Computed values

Crystal & Space group & Case & Method & Remark & Result \\
\hline
cesium indium bromide (CsInBr$_2$) & #166 & under biaxial strain of +1.5% in the (0001) plane & WC & - & theoretical band gap 2.47 eV \\
AsGeMgP & #24 & - & DFT (PBEsol) & - & volume 23.2 Å³ per atom \\
intermetallic Pt$_3$Hg$_2$ & #164 & - & LAK & - & density of states within about 0.2 eV of the Fermi level 0.596 states/eV per atom \\
RhCu2Ga & P4/mmm & +2% uniaxial strain along [110] & r²SCAN+SOC & - & density of states within about 0.2 eV of the Fermi level 0.224 states/eV per atom; mean Fermi velocity 6.736 10⁵ m/s; energy relative to the unstrained cell 3.646 meV/atom; uniaxial stress, positive in tension 4.586 GPa \\
intermetallic V$_5$Ru & #65 & - & optPBE-vdW & - & theoretical band gap 0.00 eV \\
TiNb2Si2C5 & R3m & - & PET-OMat-S (machine-learned potential) & - & lowest optical phonon at the zone centre (negative if imaginary) 60.54 cm⁻¹ \\
titanium vanadium bromide (TiVBr$_6$) & #162 & - & HISS & - & magnetic moment 0.00 μB per atom \\
Nb3TaMo4 & P4/mmm & - & PET-MAD-S 1.6 (machine-learned potential) & - & lowest optical phonon at the zone centre (negative if imaginary) 56.19 cm⁻¹ \\
L12 HfPt$_3$ & - & under biaxial strain of -1.5% in the (001) plane & DFT-LDA & without LO-TO splitting & highest zone-center phonon 186 cm⁻¹ \\
Bi2Se2ICl & Cm & - & DFT-LDA & - & hole mass (harmonic mean over directions) 0.639 m_e; energy of mixing from BiSeI and BiSeCl in the P63mc structure 8.957 meV/atom \\
AlAsInP & #25 & +0.75% [001] uniaxial strain & DFT-LDA & - & volume 23.6 Å³ per atom \\
TaPtCu4 & F-43m & - & HISS & without LO-TO splitting & highest zone-center phonon 385 cm⁻¹ \\